{"formula": "Ni", "sg": "Fm3̄m", "case": "type A step (close-packed edge, {100}-type riser) between (111) terraces, obtained from the unreconstructed stepped (335) surface with single-layer steps and 7.8 Å terraces", "xc": "RPBE on rescaled PBEsol geometries", "remark": "such dipoles came out smaller than the few measured ones", "electric dipole moment of one repeat length of step (positive for work function change ΔΦ < 0) [D]": 0.116}